Simulation summary

1. Co₃Si [Pmmn]: DFT (r2SCAN) E_f -0.16 eV/atom
2. Ba₂AgO₂Cl₂ [I4/mmm]: DFT (r2SCAN) E_f -2.24 eV/atom
3. Ca₂PbMgBr₈ [P2/m]: r2SCAN+rVV10 E_f -1.80 eV/atom
4. Li4Au5 [I4/mmm]: DFT (r2SCAN) E_f -0.48 eV/atom
5. NbNiRh [Amm2]: DFT (r2SCAN) E_f -0.36 eV/atom
6. Sr₂CaTi₃O₉ [Fmm2]: DFT (r2SCAN) E_f -3.44 eV/atom
7. Cr₂Si₂O₇ [C2/m]: r2SCAN+U E_f -2.70 eV/atom
8. TiW(PO4)3 [R3c]: r2SCAN+U E_f -2.58 eV/atom
9. Zr5Ir6In [Immm]: DFT (r2SCAN) E_f -0.82 eV/atom
10. V₂WRh₉ [P4/mmm]: DFT (r2SCAN) E_f -0.36 eV/atom
11. Cu₇Si [Fm-3m]: DFT (r2SCAN) E_f -0.04 eV/atom
12. La₆As₅Se [C2/m]: r2SCAN+rVV10 E_f -1.95 eV/atom